Task: estimate the r²SCAN+rVV10 result for ScInS3 [I41/amd] (no spin).
Answer: theoretical band gap 1.83 eV

Task: estimate the r²SCAN+U result for α-V2O5 [Pmmn].
Answer: interstitial lithium storage capacity 142 mAh/g

Q: What does r²SCAN+rVV10 give for CsTmHgS3 [Cmcm]?
A: The density ρ is 6.03 g cm⁻³ and the ΔE vs. competing phases is 21 meV atom⁻¹.

Q: What does RPBE give for a (001)-oriented stannite Cu2CdGeTe4 surface (remark: relaxed again to a volume 9% larger than its try's)?
A: The E_ads(O) from RPBE is 1.425 eV, the OOH adsorption energy using the revised PBE functional of Hammer, Hansen and Nørskov is 4.35 eV and the energy of adsorption of O minus that of OOH using the Hammer–Hansen–Nørskov revised PBE (RPBE) functional is -2.92 eV.

Task: estimate the r2SCAN result for an interstitial B atom in orthorhombic V4C3 [Cmmm, #65].
Answer: E_bind (single B interstitial) 0.42 eV, lattice volume expansion due to a single boron interstitial 5.1 Å³ and net cell magnetic moment change ΔM for one added B atom 0.00 μB

Q: What does HSE06 with spin-orbit coupling where it matters, at 300 K give for rhombohedral GaAlSb2 [R3m, #160] (carriers: electrons)?
A: The electron density-of-states effective mass (HSE06) is 0.08 m_0.

Q: What does r2SCAN give for a (100)-oriented cubic Zr3InN surface [Pm-3m, #221] (remark: on the Zr2N side of (100), next to Zr)?
A: The r²SCAN barrier height ΔE‡ for dissociating adsorbed N2 is 0.73 eV and the r2SCAN dissociative adsorption energy of N2 (adjacent fragments) is -4.10 eV.

Q: What does r²SCAN+U give for Ca16GeV15O48 [P-1]?
A: The formation enthalpy is -2.92 eV per atom.

Task: estimate the G0W0 with the Bethe-Salpeter equation (from r²SCAN) result for CaMgS2 [R-3m].
Answer: G0W0-BSE energy of the first direct exciton 5.27 eV and theoretical exciton binding energy Eb accounted for in the optical band gap 0.27 eV

Task: estimate the r²SCAN+rVV10 result for Li2SrSiO4 [P3121].
Answer: density ρ 3.60 g cm⁻³, ΔE vs. competing phases -19 meV atom⁻¹ and atomisation energy per atom 5.61 eV per atom

Task: estimate the PBEsol result for stumpflite (PtSb).
Answer: modulus of elasticity in shear 36 GPa and modulus of elasticity 98 GPa

Q: What does r²SCAN, without spin-orbit coupling, averaged at 300 K, over all directions give for rhombohedral Ca12Bi7Ge12SbO48 [R-3, #148]?
A: The mean hole effective mass mh* is 6.21 m_0.

Task: estimate the r²SCAN+U result for a neutral Si-site vacancy in monoclinic CaVSi2O6 [C2/c, #15].
Answer: change in net magnetic moment per vacancy 0.57 μB

Q: What does r2SCAN give for rhombohedral LaAlO3 [R-3c, #167]?
A: The density ρ is 6.52 g cm⁻³, the ΔE vs. competing phases is -69 meV atom⁻¹ and the atomisation energy per atom is 6.82 eV per atom.
As measured, LaAlO3 (R-3c) has a density of 6.51 g/cm³ (rhombohedral perovskite).

Q: What does r2SCAN give for the (101) surface of CaPd2Sb [Pnma]?
A: The E_ads(H) from r2SCAN is -0.82 eV, the *CO adsorption energy ΔE from r2SCAN is -1.755 eV and the r²SCAN adsorption energy difference ΔE_H − ΔE_CO is 0.94 eV.

Task: estimate the r²SCAN+rVV10 result for cubic Pb3SnTe4 [Pm-3m, #221].
Answer: atomic volume 33.8 A^3/atom

Q: What does r2SCAN give for tetragonal Zr2NbGe2 [P4/mbm, #127]?
A: The modulus of elasticity in shear is 97 GPa and the modulus of elasticity is 240 GPa.

Q: What does r²SCAN+rVV10 give for cubic In4SbAs3 [P-43m, #215]?
A: The total magnetic moment per atom is 0.00 Bohr magnetons per atom.

Task: estimate the r2SCAN result for a (10-10)-oriented hexagonal Cu3Si surface [P63/mmc, #194].
Answer: surface energy σ 1.14 J m⁻²

Q: What does HSE06 give for monoclinic BaW2O6 [C2/m, #12]?
A: The smallest HSE06 direct gap between the first and second conduction bands near the band edge (up to 5 eV) is 0.52 eV.

Q: What does r2SCAN give for a (100)-oriented L21 Cu2MnSn surface?
A: The work function φ is 4.31 eV.

Task: estimate the rev-vdW-DF2 result for a (001)-oriented monoclinic ZrNbSe4 surface [P2/m, #10].
Answer: work function φ 5.31 eV

Q: What does r²SCAN+rVV10 give for trigonal CaZn2N2 [P-3m1, #164]?
A: The density ρ is 5.44 g cm⁻³, the ΔE vs. competing phases is -108 meV atom⁻¹ and the atomisation energy per atom is 3.63 eV per atom.

Q: What does r2SCAN give for trigonal Lu3P2S [P-3m1, #164]?
A: The modulus of elasticity in shear is 71 GPa and the modulus of elasticity is 172 GPa.